First-principles data

MgZn4O5 (I-4m2, tetragonal), at p = 7.5 GPa
functional: PBEsol
orientationally averaged effective hole mass (harmonic average): 0.677 m0

PbHgS2 (P3m1)
functional: r2SCAN
orientationally averaged effective hole mass (harmonic average): 0.722 m0

Rb2KAsF6 (Fm-3m, cubic)
functional: PBEsol
orientationally averaged effective hole mass (harmonic average): 1.919 m0

LiPb2O6I (Fm-3m), -3% biaxial strain in the (111) plane
functional: PBE
remark: doubtful
orientationally averaged effective hole mass (harmonic average): 1.652 m0

Y5InN6 (P2/m, monoclinic)
functional: r2SCAN
orientationally averaged effective hole mass (harmonic average): 0.452 m0

InAl2P3 (P3m1, trigonal)
functional: PBE
orientationally averaged effective hole mass (harmonic average): 0.299 m0

InB2N3 (Fmm2, orthorhombic)
functional: vdW-DF-cx
remark: doubtful
orientationally averaged effective hole mass (harmonic average): 1.064 m0

tetragonal zirconium dioxide, uniaxially strained by +1% along [001]
functional: LAK
remark: doubtful
orientationally averaged effective hole mass (harmonic average): 1.374 m0

LuScTa2O8 (P2, monoclinic)
functional: rSCAN
orientationally averaged effective hole mass (harmonic average): 2.193 m0

Zn4Hg2SeSTe4 (C2, monoclinic)
functional: PBEsol
orientationally averaged effective hole mass (harmonic average): 0.101 m0

HfNF (F-43m)
functional: PBE
remark: doubtful
orientationally averaged effective hole mass (harmonic average): 1.318 m0

ScIn2GaO6 (R3, rhombohedral)
functional: WC
orientationally averaged effective hole mass (harmonic average): 2.005 m0

6H-silicon carbide (P63mc, hexagonal)
functional: PBEsol
orientationally averaged effective hole mass (harmonic average): 0.624 m0
observed: hole mass = 1 m_e (6H, single overall value)

AlIn2GaO6 (R3)
functional: LDA
orientationally averaged effective hole mass (harmonic average): 1.874 m0

GaIn6P7 (R3m, rhombohedral), biaxially strained by -2.4% in the (0001) plane
functional: r2SCAN
orientationally averaged effective hole mass (harmonic average): 0.205 m0

Sn3GeSi2N8 (C2, monoclinic), uniaxially strained by +0.8% along [010]
functional: WC
orientationally averaged effective hole mass (harmonic average): 1.502 m0

SiO2 (Fddd), +0.5% biaxial strain in the (001) plane
functional: BLYP
orientationally averaged effective hole mass (harmonic average): 2.442 m0
strain energy per atom: 0.267 meV per atom
mean in-plane stress (negative in compression): 0.586 GPa

quicklime
functional: PBE+D3
orientationally averaged effective hole mass (harmonic average): 0.851 m0
G_H: 78.52 GPa
E_Hill: 190.3 GPa
C11: 221.8 GPa
C12: 54.38 GPa
observed: shear modulus = 76.1 GPa (lime, ultrasonic), Young's modulus = 181 GPa (polycrystal, 273 K), C11 = 223 GPa (NaCl type, single crystal, 298 K), C12 = 57.67 GPa (single crystal, 300 K, resonant ultrasound spectroscopy)

Ga3AlAs4 (Pmm2, orthorhombic), (100) plane strained biaxially by +2%, remaining dimensions unchanged
functional: MS2
orientationally averaged effective hole mass (harmonic average): 0.138 m0

CaSrSn2O6 (Fm-3m)
functional: PBE
remark: doubtful
orientationally averaged effective hole mass (harmonic average): 1.037 m0

zirconium germanate (P4/nbm, tetragonal)
functional: vdW-DF-cx
remark: doubtful
orientationally averaged effective hole mass (harmonic average): 2.496 m0

α-tin monoselenide, biaxially strained by +1.2% in the (100) plane
functional: LDA
orientationally averaged effective hole mass (harmonic average): 0.227 m0
strain energy per atom: 2.068 meV per atom
mean in-plane stress (negative in compression): 1.055 GPa
observed: unstrained SnSe (orthorhombic, distorted NaCl, Pnma): hole mass = 0.15 m_e

In2AlAs3 (Pm, monoclinic), uniaxially strained by -1.2% along [100]
functional: PBEsol
remark: doubtful: the gap is so narrow that the bands may be inverted
orientationally averaged effective hole mass (harmonic average): 0.069 m0

demicheleite-(Cl) (bismuth sulfochloride), biaxially strained by +0.5% in the (001) plane
functional: LDA
orientationally averaged effective hole mass (harmonic average): 0.594 m0